Relaxed structures from a DFT study of C on N's site next to interstitial H in BN (P63/mmc); at the measured lattice

They can include metastable forms, forms that only their symmetry keeps from distorting, and reference structures, such as a clean host or a free molecule. Many lattices were held, and may come from another functional. Learned potentials proposed many of the starting structures, and made any amorphous part.

A supercell with the defect (84 B, 1 C, 1 H and 83 N atoms), relaxed in r2SCAN:
169
Lattice="-8.764 6.5056 -6.661 -8.764 6.5056 6.661 8.764 6.5056 -6.661" pbc="T T T"
N 0 11.564 -11.661
B -1.252 12.287 -11.659
N -1.252 13.732 -11.66
N -1.256 12.264 -8.352
B -6.261 9.378 -8.318
B -3.757 9.374 -8.338
B -1.256 9.373 -8.344
B 1.245 9.374 -8.338
B 3.748 9.378 -8.318
N -5.008 10.097 -8.333
N -2.506 10.097 -8.346
N -0.006 10.097 -8.346
N 2.496 10.097 -8.333
B -5.007 11.541 -8.337
B -2.506 11.541 -8.349
B -0.006 11.541 -8.349
N -6.256 12.266 -8.33
N -3.756 12.264 -8.345
B -6.254 13.708 -8.325
B -3.755 13.709 -8.342
B -1.256 13.71 -8.349
N -5.004 14.432 -8.331
N -2.505 14.433 -8.345
B -5.002 15.876 -8.322
N -6.25 16.598 -8.303
B -2.505 10.117 -5.053
B 0 10.117 -5.054
N -2.505 11.564 -5.094
N 0 11.563 -5.095
B -3.758 12.287 -5.052
B -1.252 12.287 -5.122
N -1.252 13.733 -5.094
B -2.505 14.456 -5.053
N -6.26 5.058 -4.993
N -3.756 5.058 -4.995
N -1.252 5.058 -5.001
N 1.252 5.058 -4.996
N 3.755 5.058 -4.994
N 6.26 5.058 -5
B -7.512 5.781 -4.996
B -5.008 5.781 -4.993
B -2.504 5.781 -4.998
B 0 5.781 -4.999
B 2.504 5.781 -4.994
B 5.007 5.781 -4.997
N -7.512 7.227 -4.995
N -5.008 7.227 -4.995
N -2.504 7.227 -5.002
N 0 7.227 -5.003
N 2.503 7.227 -4.996
N 5.008 7.227 -4.995
B -3.756 7.949 -5.004
B -1.252 7.949 -5.013
B 1.252 7.95 -5.005
B 3.756 7.95 -4.996
B -8.764 7.95 -4.996
B -6.26 7.95 -4.995
B 6.26 7.95 -4.997
N -8.764 9.395 -4.993
N -6.26 9.395 -4.998
N -3.756 9.395 -5.021
N -1.252 9.395 -5.04
N 1.251 9.395 -5.022
N 3.755 9.395 -4.999
B -10.016 10.118 -4.992
B -7.512 10.118 -4.994
B -5.008 10.118 -5.013
B 2.503 10.118 -5.014
N -10.016 11.564 -4.991
N -7.512 11.564 -4.994
N -5.008 11.564 -5.02
B -8.764 12.287 -4.992
B -6.26 12.287 -5.003
N -8.764 13.732 -4.992
N -6.26 13.732 -5
N -3.756 13.732 -5.038
B -10.016 14.455 -4.992
B -7.512 14.455 -4.994
B -5.009 14.455 -5.011
N -10.016 15.901 -4.995
N -7.512 15.901 -4.994
N -5.008 15.901 -5
B -8.764 16.624 -4.997
B -6.261 16.624 -4.995
H -1.258 12.266 -2.984
C -1.256 12.267 -1.875
B -6.269 5.036 -1.676
B -3.766 5.046 -1.659
B -1.256 5.048 -1.652
B 1.254 5.047 -1.659
N -7.52 5.759 -1.684
N -5.02 5.761 -1.669
N -2.511 5.766 -1.657
N -0.001 5.766 -1.657
B -7.521 7.203 -1.681
B -5.022 7.202 -1.664
B -2.511 7.208 -1.652
B -0.001 7.208 -1.652
N -8.77 7.927 -1.684
N -6.272 7.927 -1.67
B -11.269 9.372 -1.678
B -8.771 9.372 -1.677
B -6.274 9.371 -1.661
N -12.517 10.096 -1.668
N -10.02 10.097 -1.677
N -7.523 10.096 -1.668
B -12.514 11.541 -1.664
B -10.02 11.542 -1.673
B -7.526 11.542 -1.663
B -2.562 11.514 -1.661
B 0.05 11.514 -1.663
N -13.76 12.266 -1.651
N -11.267 12.266 -1.671
N -8.773 12.266 -1.671
B -13.771 13.712 -1.658
B -11.27 13.711 -1.673
B -8.77 13.711 -1.673
B -6.269 13.712 -1.657
B -1.256 13.775 -1.663
N -15.024 14.437 -1.651
N -12.521 14.435 -1.671
N -10.02 14.435 -1.677
N -7.519 14.435 -1.67
N -5.016 14.437 -1.651
B -2.516 2.893 -1.631
B 0.004 2.892 -1.631
N -3.769 3.605 -1.649
N -1.256 3.607 -1.639
N 1.256 3.605 -1.649
N -3.771 7.92 -1.649
N -1.256 7.93 -1.648
N 1.258 7.92 -1.649
B -3.778 9.36 -1.631
B -1.256 9.375 -1.633
B 1.265 9.36 -1.633
N -5.026 10.092 -1.641
N -2.53 10.076 -1.62
N 0.018 10.076 -1.621
B -15.004 11.539 -1.633
B -5.036 11.539 -1.631
N -6.28 12.266 -1.65
N -3.792 12.261 -1.62
B -3.764 13.714 -1.633
N -2.519 14.466 -1.621
N -6.261 5.058 1.64
B -7.511 5.781 1.607
N -7.513 7.226 1.622
B -6.26 7.95 1.65
B -8.764 7.951 1.608
N -11.268 9.395 1.641
N -8.764 9.395 1.64
B -10.016 10.118 1.647
N -2.504 2.89 1.668
B -3.756 3.613 1.666
N -3.756 5.058 1.667
B -5.008 5.781 1.657
B -2.504 5.781 1.669
N -5.009 7.227 1.66
N -2.504 7.227 1.669
B -3.756 7.95 1.666
N -6.261 9.395 1.66
N -3.756 9.395 1.667
B -12.52 10.118 1.657
B -7.512 10.118 1.656
B -5.008 10.118 1.665
B -2.504 10.118 1.664
N -7.484 5.755 5.04
B -7.513 7.208 5.027
N -8.757 7.96 5.039
